DFT results

Ti₂CuO₅ (#15) by HSE06 -> calculated largest eigenvalue gap in the neighborhood of the Fermi level 3.474 eV, calculated occupied-unoccupied gap 3.474 eV, max. atomic spin moment m_s 0.765 μB
Pd₂B(110) (#58), 10.4 Å thick film by r²SCAN -> workfunction 4.37 eV
HfTiGe (P4/nmm), neutral Ti-on-Hf antisite, 24-atom cell by HSE06 -> density of states within about 0.4 eV of the Fermi energy 0.596 states/eV per atom
CsO₃Cl(11-20) (#160), 9.5 Å thick film by HSE06@PBE -> electron affinity (EA) 0.78 eV
Al₄Mn(110) (#87), 13.2 Å thick film by PBEsol+DMFT -> highest long-lived on-site d-electron moment in the paramagnetic (PM) phase 2.042 μB, maximum short-time (τ = 0) d-shell moment 2.609 μB
Pd₅Mo(10-10) (#189), 12.4 Å thick film by EAM (force field) -> surface formation energy 1.61 J/m^2
Zn₂MgTe₃ (#4), antimony incorporated on the magnesium sublattice (Sb_Mg), sublattice concentration 1/4 by HSE06 (remark: doubtful) -> calculated largest eigenvalue gap in the neighborhood of the Fermi level 0.515 eV
HfZr2S6 (R-3), sheet, 1 layer by LDA -> electron affinity (EA) 5.49 eV
Pt₂GeBi (#57) by PET-MAD-S 1.6 (machine-learned potential) -> Hill shear modulus 28.69 GPa, Young's modulus (Voigt–Reuss–Hill average) 79.69 GPa, ν_H 0.389, longitudinal sound velocity v_l (polycrystalline) 3.364 km/s, shear sound speed (polycrystalline) 1.436 km/s, Debye temperature derived from elastic moduli 177.9 K
MgCaSrP₂, (110) film, film thickness ~8 Å, plane indexed on the ordered lattice, Ba replacing the outermost Ca atoms by MGGAC -> E_vac − E_VBM 2.44 eV
PdHf₂Sb₃ (#115), gold incorporated on the palladium sublattice (Au_Pd), sublattice concentration 1/4 by PBEsol -> density of states within about 0.4 eV of the Fermi energy 0.530 states/eV per atom
Co₂C(001) (#58), 7.1 Å thick film by PBEsol -> surface formation energy 3.04 J/m^2
MgPb2Sn2S5 (R3m) by MACE-MPA-0 (machine-learned potential) (remark: without LO-TO splitting) -> top zone-centre optical mode 266 cm⁻¹
RuYKH₆ (#216), barium incorporated on the potassium sublattice (Ba_K), sublattice concentration 1/8 by MS-B86bl (remark: doubtful: the moment doesn't fit the electron count, so bands are partly filled on this k-mesh) -> net spin magnetization integrated over the cell 0.777 μB, max. atomic spin moment m_s 0.046 μB
Mg₄CaBa₃P₄H₄ (#107) by HSE06 -> ρ 3.361 g/cm3, mean nearest-neighbour (NN) spacing 2.518 Å, lattice constant a 6.034 Å, unit-cell parameter c 18.38 Å, mean Ba–neighbor distance (4 nearest neighbors) 2.647 Å, mean Ca–neighbor distance (4 nearest neighbors) 2.327 Å
PtTi₃ (#223), lead incorporated on the titanium sublattice (Pb_Ti), sublattice concentration 1/24 by SevenNet-0 (machine-learned potential) -> ΔE_sub 1.10 eV
CuPd₂Pt₃ (#164) by r²SCAN -> calculated band gap 0.00 eV
Te₂Se, neutral selenium on the tellurium site (Se_Te) (3-fold site) in a sheet, supercell size: 48 atoms by HISS -> calculated largest eigenvalue gap in the neighborhood of the Fermi level 1.242 eV, calculated occupied-unoccupied gap 1.242 eV
Co2Pt, (110) film, about 7 Å thick ({100} on the underlying cubic axes) by HSE06 (remark: doubtful: the cells may be in different spin or electronic states, so their differences needn't come from the stated change) -> workfunction 4.66 eV
phi-In₂Ag (#140), nickel incorporated on the silver sublattice (Ni_Ag), sublattice concentration 1/8 by PBEsol -> ΔE_sub -0.15 eV
AlB₆N₇ (#5), neutral aluminum-site vacancy (V_Al), supercell size: 56 atoms by PBEsol -> calculated largest eigenvalue gap in the neighborhood of the Fermi level 3.045 eV, calculated occupied-unoccupied gap 0.486 eV
Bi₂AgO₃F (#11), calcium incorporated on the silver sublattice (Ca_Ag), sublattice concentration 1/4 by r2SCAN+rVV10 -> calculated largest eigenvalue gap in the neighborhood of the Fermi level 1.726 eV, calculated occupied-unoccupied gap 0.000 eV
Rb2TlP (Amm2) by PBEsol -> bulk elastic modulus 17 GPa
Cs2UI5Br (I4mm) by PET-OMat-S (machine-learned potential) -> highest zone-center phonon frequency of the computed cell 176.6 cm⁻¹, E_mix (ref. Cs₂UBr₆ and Cs₂UI₆, both Fm-3m) 1.225 meV atom⁻¹